Simulation summary

## amorphous InGaZnO4, O atom (neighbours Ga at 1.88 Å (which has 4 O), Zn at 2.02 Å (3 O), Zn at 2.06 Å (5 O), In at 2.34 Å (3 O); 2.62 Å from the defect) at an O vacancy (charge 0; the missing O was bonded to 1 In, 1 Ga and 1 Zn; nearest metals In at 1.6 Å, Ga at 1.6 Å, Zn at 2.7 Å, Zn at 3.1 Å and Ga at 3.4 Å), 1 eV line broadening, absolute energy scale set by the measured peak of ZnO
LAK with a full core hole on r2SCAN geometries results
remark: such values missed their lab check; a learned potential made the glass
X-ray absorption onset E_onset at the O K edge (0.25 Mb criterion): 532.31 eV
center of gravity of the O K-edge absorption from 528 to 548 eV: 538.32 eV
O K-edge XANES peak energy (peak 1 of 2): 533.9 eV
E_peak (O K-edge XAS, 2nd of 2 peaks): 539.3 eV